{"formula": "ZrSiO4", "sg": "I41/amd", "case": "La on Zr's site next to La on Zr's site, charge -1, spin 1/2, about Cs symmetry, nucleus: Zr with 8 O at 2.08 to 2.32 Å, 4.53 Å from the atom with the most spin", "xc": "DFT-HSE06", "⁹¹Zr quadrupole coupling constant C_Q [MHz]": -22.3, "η": 0.25, "atomic spin population (Voronoi partitioning) [electrons]": -0.005, "spin-up minus spin-down p occupation in the atom's PAW sphere [electrons]": 0.001, "integrated d spin density inside the atomic PAW sphere [electrons]": -0.006}